DFT results

gas-phase reaction MoOF4 + cyclo[CH2SiH2CH2SiH2] → MoO(CH2SiH2CH2SiH2F)F3, second reactant: a molecular model of a carbosilane ring of two Si; surface modeled: a low-k organosilicate | ωB97M-V//ωB97X-D3(BJ) (remark: not checked against measurements; the new group bends back onto the metal, which a surface may not allow) | molar Gibbs energy change on reaction at 200 °C and a pressure of 1 bar: -49.4 kJ mol⁻¹ | molar Gibbs energy change on reaction at 300 °C and a pressure of 1 bar: -33.1 kJ mol⁻¹ | molar Gibbs energy change on reaction at 400 °C and a pressure of 1 bar: -16.9 kJ mol⁻¹